1. MoSSe3W (Pmc21): r2SCAN CBM effective mass 0.74 mₑ
2. PtTi3 (Pm-3n): rVV10 electronic density of states near the Fermi level (within about 0.4 eV) 1.258 states/eV per atom
3. TaV5W6 (Immm): HSE06 electronic density of states near the Fermi level (within about 0.4 eV) 0.718 states/eV per atom
4. AlB2-type zirconium diboride (P6/mmm), rhodium-on-zirconium substitution, 1 of 8 replaced: PET-OMat-S (machine-learned potential) ΔE_sub 3.88 eV
5. MgPb4Se5 (C2/m): optPBE-vdW (remark: doubtful: it includes the strain energy of another functional's geometry) enthalpy of formation -0.72 eV/atom
6. In3RhSn2Sr3 (P31m): HSE06 (remark: doubtful: the average over energy may be far from the value at the Fermi level itself, and can even change the other way) electronic density of states near the Fermi level (within about 0.4 eV) 0.450 states/eV per atom
7. O6V2W (P42/mnm), phosphorus-on-oxygen substitution (site 1 of 2), 1 of 24 replaced: r2SCAN electronic density of states near the Fermi level (within about 0.4 eV) 0.322 states/eV per atom, spin polarisation of the electronic states near the Fermi level 96.56 %, total magnetization of the cell 15 μB, maximum local spin moment 1.621 μB
8. Mo2P3 (C2/m): HSE06 electronic density of states near the Fermi level (within about 0.4 eV) 0.258 states/eV per atom
9. barium manganese tungstate (Ba2MnWO6) (I4/mmm), fluorine-on-oxygen substitution, 1 of 18 replaced: PBE0 (remark: not the ground state) calculated largest E_g near the Fermi energy 1.825 eV, calculated E_gap (HOMO-LUMO) 0.000 eV, total magnetization of the cell 14 μB, maximum local spin moment 4.323 μB
10. Mo13Ta3 (Amm2): r2SCAN electronic density of states near the Fermi level (within about 0.4 eV) 0.488 states/eV per atom
11. Ca2F2S (P-3m1), (11-20) surface plane, 9.7 Å thick layer: r2SCAN+D3(BJ) calculated minimum direct band gap 3.576 eV
12. TiW2 (I4/mmm), (001) surface plane, 14.2 Å thick layer: WC (remark: doubtful: it includes the strain energy of another functional's geometry) specific surface energy 4.46 J m-2